First-principles data

AgCu2AsTe4 [I-42m, #121]; PBEsol with the coupling to phonons; Sommerfeld coefficient γ 5.38 mJ/(mol K²)